Simulation summary

Compound & Symmetry & Case & Method & Remark & Result \\
\hline
the (31-44) twin boundary in WC-type WC & - & - & DFT (PBEsol) & not checked against measurements & GB energy 3.931 J/m² \\
bare W(110) & - & reaction Hf(NEtMe)4 → C12H31HfN4* + H* (by C-H scission; Hf(NEtMe)4 = tetrakis(ethylmethylamido)hafnium) at a full inhibitor layer of butanal (bound by butanal → C4H7O* + ½ H2; 4.0 per nm²), less one molecule per cell,, 1.48 nm² cell & r²SCAN+rVV10 & not checked against measurements & transition-state level, with the zero of energy at the separated reactants -0.26 eV; energy barrier with respect to the adsorbed state 0.86 eV; transition-state energy difference between the inhibited and uninhibited surfaces (inhibited − uninhibited, each at its best site) 3.15 eV \\
amorphous InGaZnO4 of low density (5.24 g/cm³) & - & O atom (bonded to 1 Ga and 3 Zn; 3.49 Å from the defect) at interstitial H (charge +1; as a hydroxyl; nearest metals Ga at 2.3 Å, Zn at 2.6 Å, In at 2.6 Å, Zn at 3.1 Å and Zn at 3.4 Å) & HSE06 on r²SCAN geometries & such values missed their lab check; a learned potential made the glass & nuclear quadrupole coupling constant C_Q of ¹⁷O 2.75 MHz \\
gas-phase reaction BiMe2(NEt2) → BiMe2 + NEt2 & - & - & a collision-limit estimate on r²SCAN-D4//PBE0-D3(BJ) & not checked against measurements & log10(k∞,max/s⁻¹) at 200 °C 2.7; log10(k∞,max/s⁻¹) at 300 °C 5.6; log10(k∞,max/s⁻¹) at 400 °C 7.6 \\
rutile-structured TiO$_{2}$ with W-for-Ti substitutions and Ti vacancies (2 and 1, respectively, per 8 f.u.) & - & energetically most favorable arrangement found, stress-free cell (C2/m) & DD-PBE0 on r²SCAN+rVV10 geometries & not checked against measurements; its symmetry isn't settled & calculated bandgap energy 3.27 eV \\
cubic diamond (C) & - & substitutional Se atom (Se$_{\mathrm{C}}$), q = +2, no scattering by free electrons or holes & PBEsol (partly with r²SCAN force constants) + T-matrix and Boltzmann transport & the same calculation in r2SCAN missed its lab check on dopants that give free carriers; from a small supercell, whose images affect the defect strongly & defect density required to reduce the lattice thermal conductivity by 10% at 300 K 1.4e+18 cm^-3; defect density required to reduce the lattice thermal conductivity by 50% at 300 K 2.3e+19 cm^-3 \\
bare Cu(111) & - & reaction TaCl5 → TaCl4* + Cl* at a full inhibitor layer of aniline (bound by aniline → C6H6N* + ½ H2; 5.4 per nm²), less one molecule per cell,, 1.48 nm² cell & optB88-vdW//r²SCAN+rVV10 & not checked against measurements & reaction energy to the adsorbed products, relative to the separated reactants 1.69 eV \\
the gas-phase dissociative ionization e⁻ + Nb(NtBu)(NEt2)3 → Nb(NEt2)3⁺ (rearranged) + NtBu + 2 e⁻ & - & - & r²SCAN-D4//ωB97X-D3(BJ) & not checked against measurements & 0 K thermochemical threshold energy 10.26 eV \\
Sb substituting for Si at the coincidence interface of tetragonal WSi2(110) with Ti-terminated TiN(111) & - & one solute atom per 0.71 nm², matched at 4:9 surface cells, rotated by 0.2°, TiN strained by 1.2% and 0.4% & r2SCAN meta-GGA & not checked against measurements; an idealized interface, with no sites tried inside the TiN & minimum segregation energy over all sites, relative to a substitutional site in bulk WSi$_{2}$ (negative if bound) -0.78 eV \\
(0001) surface of ruthenium with all fcc hollow sites occupied by hydrogen atoms & - & reaction MoCl5 → MoCl4* + Cl*, 1.01 nm² supercell & r²SCAN+rVV10 & this method missed its lab check on barriers; crowded by its periodic images; the adsorbed molecule is an ion & energy barrier with respect to the adsorbed state 0.41 eV \\
free pair of neutral silicon and lead atoms & - & lowest state found, E$_{int}$/V$_{nn}$, with V$_{nn}$ the nuclear repulsion energy & scalar-relativistic r²SCAN & not checked against measurements; lacks spin-orbit coupling, which matters here & screening function χ at an internuclear separation of 1 Å 0.00836; screening function χ at an internuclear separation of 1.1 Å 0.00589; screening function χ at an internuclear separation of 1.2 Å 0.00418; screening function χ at an internuclear separation of 1.3 Å 0.00296; screening function χ at an internuclear separation of 1.4 Å 0.00207; screening function χ at an internuclear separation of 1.5 Å 0.00142 \\
O vacancy near the interface of amorphous SiO2 on rutile SnO2(101) & - & 0.3 Å into the rutile SnO2 from interface 1, total charge +1, reaction: H in the O vacancy → the vacancy + H on a nearby anion & r²SCAN + harmonic transition-state theory & one path at one site in one model; only H's modes are counted; no tunnelling; not checked against measurements & forward H/D kinetic isotope effect at 125 °C 1.8; forward H/D kinetic isotope effect at 400 °C 1.5 \\
O vacancy near the interface of an amorphous HfO$_{2}$ layer on a MoS$_{2}$ monolayer & - & site in the amorphous HfO$_{2}$ film, 5.2 Å off interface 1, CN = 4 (Hf) & HSE06+D3(BJ) & one site in one model; this method missed its lab check & isotropic Hf-177 hyperfine coupling constant of the atom with the largest spin density, charge state +1 101.2 MHz \\
reaction Ir(MeCp)(cod)* → Ir(cyclo[CCH2CH2CHCHCH2CH2CH])(MeCp)* + H* on Ir(111) precovered with 1.2 (MeCp) per nm² & - & 1.61 nm² cell, cod: 1,5-cyclooctadiene & RPBE//rev-vdW-DF2 & the barrier may be too high, as the path starts above the reactants' lowest state; it binds differently on the clean surface; the clean surface's value is doubtful & ΔE$_{a}$,app (covered − clean), with gas-phase reference states 0.90 eV \\
a-In–Ga–Zn–O with cation ratio In:Ga:Zn = 2:2:1 & - & O atom (bonded to 1 In and 2 Ga at 1.81 to 2.07 Å), defect-free quenched configuration #8 & HSE06 on r²SCAN geometries & such values missed their lab check; a learned potential made the glass & nuclear quadrupole coupling constant C_Q of ¹⁷O 5.72 MHz \\
HfNiGa & P-62m & r2SCAN structure & r²SCAN with spin–orbit coupling & - & (ρ₀λ)_a, constant mean free path 267 ×10⁻¹⁶ Ω m²; ρ₀λ product along c (constant mean free path approximation) 8.84 ×10⁻¹⁶ Ω m²; resistivity times electron mean free path (same λ for all states, from the directional mean of the conductivity) 24.9 ×10⁻¹⁶ Ω m² \\
W at the Σ5 (310)[001] symmetric tilt grain boundary in fcc Rh & - & 1.09 solute atoms per nm² & RPBE & the same calculation in r2SCAN missed its lab check & E$_{seg}$ at the most stable site (reference: most stable site in bulk Rh, negative = bound) -0.20 eV \\
MoO$_{2}$Cl$_{2}$* + Zn* → MoO$_{2}$Cl* + ZnCl* on Mo(110) & - & - & harmonic transition-state theory on optB88-vdW//rev-vdW-DF2 & the same calculation in rev-vdW-DF2 missed its lab check on barriers; only an estimate, as no saddle converged & log10 of the forward rate constant in s⁻¹ at 200 °C, per site at unit coverages 6.1; log10 of the forward rate constant in s⁻¹ at 300 °C, per site at unit coverages 7.3; log10 of the forward rate constant in s⁻¹ at 400 °C, per site at unit coverages 8.1; log10 k$_{b}$ (s⁻¹ per site, unit coverages) at 300 °C 8.4 \\
a-TiO$_{2}$ (4.1 OH/nm²) & - & inhibitor layer of (dimethylamino)trimethylsilane (bound by SiMe3(NMe2) + H* → SiC3H9* + C2H7N), 1.46 nm² supercell & optB88-vdW//r²SCAN+rVV10 & r2SCAN+rVV10 missed its lab check on layers' densities and losses; one patch of a glass that a learned potential made & saturation coverage, until sites run out or further molecules gain over 0.7 eV less than the first 3.4 molecules per nm² \\
amine-functionalized monoclinic HfO$_{2}$(001) bearing 3.8 bridging NH$_{2}$ and 3.8 bridging OH groups per square nanometer & - & reaction N-H* + SiMe3(NMe2) → N-SiMe3* + HNMe2 (SiMe3(NMe2) = (dimethylamino)trimethylsilane), 1.06 nm² supercell & HSE06-D3(BJ)//r²SCAN+rVV10 & r2SCAN+rVV10 missed its lab check on barriers; a lower path may exist; the slab has a lower form & energy barrier with respect to the adsorbed state 1.57 eV; transition-state level, with the zero of energy at the separated reactants 0.72 eV \\
m-ZrO$_{2}$ & - & Ga atom occupying a Zr lattice site (Ga$_{\mathrm{Zr}}$), charge state -1 & HSE06 hybrid DFT & - & d(Ga–O) to the closest O atom 1.92 Å; Ga–O stretching force constant for the nearest O atom 5.5 eV/Å²; separation of gallium from its 2nd nearest neighbouring oxygen atom 1.99 Å; Ga–O stretching force constant for the 2nd nearest O atom 2.4 eV/Å²; d(Ga–O) for the 3rd nearest O atom 2.05 Å; spring constant for stretching between gallium and the 3rd closest oxygen atom 1.6 eV/Å² \\
hexagonal Lu$_{5}$Sn$_{3}$ & No. 193 & structure optimized with r2SCAN & r²SCAN with spin–orbit coupling & - & average Fermi velocity 2.87 ×10⁵ m/s \\
dimerized Si(100) (2×1) fully covered by OH/H pairs, one per dimer, with the OH groups in line along one side of the row & - & O atom (in a molecule with no bond to the surface; bonded to H and C; donating an H bond to O) of intact adsorbed acetic acid, areal coverage of 0.85 per square nanometer & r²SCAN ΔSCF on r²SCAN+rVV10 geometries & at best metastable, as a reacted form is lower & O 1s core-level binding energy (CLBE, from the surface's pre-adsorption vacuum level, aligned to one measured peak) 538.09 eV \\
RuTi & Pm-3m & W migration by the vacancy mechanism, on Ru's site, paired with a vacancy of Ru & RPBE on r²SCAN geometries & not checked against measurements & vacancy–solute binding energy, positive for attraction -0.06 eV \\
free pair of neutral sodium and potassium atoms & - & lowest-energy spin-unrestricted solution found & scalar-relativistic r²SCAN & - & S² expectation value at an internuclear distance of 0.9 Å 0.00; S² expectation value at an internuclear distance of 1 Å 0.00; S² expectation value at an internuclear distance of 1.1 Å 0.00; S² expectation value at an internuclear distance of 1.2 Å 0.00; S² expectation value at an internuclear distance of 1.3 Å 0.00; S² expectation value at an internuclear distance of 1.4 Å 0.00 \\
antipolar orthorhombic (Pbca) Hf0.5Zr0.5O2 with Ce on 6.25% of the cation sites & - & clamped to the polar phase's (001) plane at -2% biaxial strain, in its own lowest orientation, one quasi-random Hf15Zr15Ce2O64 cell & DFT-LDA & not checked against measurements & relative energy with respect to the ferroelectric Pca2_1 film -41.9 meV per formula unit \\
gaseous [Ag(OtBu)]2 & - & - & PBE0-D3(BJ) & - & Ag-O internuclear separation (center-ligand) 2.215 Å; IAO atomic charge at the Ag centre 0.67 e; q$_{Bader}$(Ag), central atom 0.61 e; distance between the two central atoms 2.875 Å \\
cubic MgCuSn & No. 216 & structure optimized with r2SCAN & r²SCAN + Boltzmann transport with a constant mean free path & this method missed its lab check & apparent charge-carrier density from the modulus of the mean Hall constant at 295 K 3.24 ×10²² cm⁻³; Hall-effect mobility at 295 K per nm of carrier mean free path 1.80 cm2/V·s \\
wurtzite AlN doped with 25% Sc on the cation sites & - & (0001) film, in-plane biaxial strain +3%, a single quasi-random Al$_{36}$Sc$_{12}$N$_{48}$ configuration & r²SCAN+rVV10 & - & ECN of Al 4.0; average bond distance of Al to its bonded neighbors 1.923 Å; ECN of Sc 4.1; average bond distance of Sc to its bonded neighbors 2.108 Å; ECN of N 3.8; average bond distance of N to its bonded neighbors 1.954 Å \\
gaseous ZnEt2(NH3) & - & name: amminediethylzinc & r²SCAN-D4//ωB97X-D3(BJ) & not checked against measurements & vertical ionization energy 7.56 eV; IE_ad 6.91 eV \\
rutile (100) TiO$_{2}$/SnO$_{2}$ SL & - & 3/3 cation-layer stacking, stress-free, P2 symmetry, ideal rutile axes & DFT-LDA & the same calculation in PBEsol on the r2SCAN+rVV10 structure missed its lab check & optical dielectric constant along the a axis 5.30; high-frequency dielectric constant along b 5.63; ε$_{∞}$ along c 6.13 \\
wurtzite GaN doped with 16.7% Sc on the cation sites & - & unstressed single-domain crystal, disorder represented by a single Ga$_{40}$Sc$_{8}$N$_{48}$ quasirandom cell & HSE06 hybrid DFT & not checked against measurements & piezoelectric modulus e$_{33}$ 1.17 C/m2; piezoelectric modulus e$_{31}$ -0.47 C/m2; piezoelectric modulus e$_{15}$ -0.27 C/m2; clamped-film piezoelectric coefficient e$_{31}$,f -0.89 C/m2 \\